DFT results

compound & system & functional & remark & lowest helium ion kinetic energy that can impart the threshold recoil [eV] & lowest neon ion kinetic energy that can impart the threshold recoil [eV] & lowest argon ion kinetic energy that can impart the threshold recoil [eV] & lowest krypton ion kinetic energy that can impart the threshold recoil [eV] & lowest xenon ion kinetic energy that can impart the threshold recoil [eV] & threshold electron energy for knock-on ejection [keV] \\
\hline
clean Si(100)-p(2×2) buckled-dimer surface after addition of 3.4 H atoms per nm² & recoil ejection of H from the surface, kick along the outward normal to the H atom, which has 1 H-Si bond to the surface and is outermost, 1.18 nm² cell at 0 K & r2SCAN molecular dynamics & this method missed its lab check on differences between elements' cohesive energies; from the kinematics of one elastic head-on hit from behind, so not a sputtering threshold & 5.61 & 19.9 & 37.5 & 76.7 & 119 & 1.65 \\
initially bare β-Si3N4(10-10), then modified (2 N replaced by 3 O: 0.8 per nm²) & recoil ejection of O from the surface, kick along the outward normal to the O atom, which has 2 O-Si bonds to the surface and is outermost, 1.32 nm² cell at 0 K & r2SCAN molecular dynamics & not checked against measurements; from the kinematics of one elastic head-on hit from behind, so not a sputtering threshold & 14.4 & 9.32 & 11.3 & 17.1 & 23.8 & 63.2 \\
surface obtained by adding 0.8 Cl atoms per nm² to bare Al(100) & recoil ejection of Cl from the surface, kick along the outward normal to the Cl atom, which has 2 Cl-Al bonds to the surface and is outermost, 1.27 nm² cell at 0 K & r2SCAN molecular dynamics & this method missed its lab check on differences between elements' cohesive energies; the fragment may still share charge with the slab where its flight was stopped; from the kinematics of one elastic head-on hit from behind, so not a sputtering threshold & 10.6 & 4.19 & 3.89 & 4.64 & 5.79 & 59.2 \\
surface obtained by adding 1.3 Cl atoms per nm² to bare Mo(100) & recoil ejection of Cl from the surface, kick along the outward normal to the Cl atom, which has 2 Cl-Mo bonds to the surface and is outermost, 0.79 nm² cell at 0 K & r2SCAN molecular dynamics & this method missed its lab check on differences between elements' cohesive energies; the fragment may still share charge with the slab where its flight was stopped; from the kinematics of one elastic head-on hit from behind, so not a sputtering threshold & 13.0 & 5.13 & 4.76 & 5.67 & 7.08 & 71.6 \\
clean (10$\bar{1}$0) surface of ruthenium & recoil ejection of Ru from the surface, kick along the outward normal to the Ru atom, which has 10 Ru-Ru bonds to the surface and lies 0.68 Å below the highest atom, 0.92 nm² cell at 0 K & r2SCAN molecular dynamics & this method missed its lab check on differences between elements' cohesive energies; r2SCAN probably overstates the slab's magnetism; from the kinematics of one elastic head-on hit from behind, so not a sputtering threshold & 59.0 & 15.6 & 10.7 & 8.73 & 8.80 & 307 \\
bare p(2×2) buckled-dimer (100) surface of germanium modified by adding 0.8 HF per square nanometer & recoil ejection of H from the surface, kick along the outward normal to the H atom, which has 1 H-Ge bond to the surface and lies 0.14 Å below the highest atom, 1.28 nm² cell at 0 K & r2SCAN molecular dynamics & this method missed its lab check on differences between elements' cohesive energies; from the kinematics of one elastic head-on hit from behind, so not a sputtering threshold & 4.95 & 17.5 & 33.1 & 67.7 & 105 & 1.46 \\
clean (111) surface of palladium & recoil ejection of Pd from the surface, kick along the outward normal to the Pd atom, which has 9 Pd-Pd bonds to the surface and is outermost, 0.79 nm² cell at 0 K & r2SCAN molecular dynamics & this method missed its lab check on differences between elements' cohesive energies; r2SCAN probably overstates the slab's magnetism; from the kinematics of one elastic head-on hit from behind, so not a sputtering threshold & 39.3 & 10.2 & 6.92 & 5.57 & 5.55 & 219 \\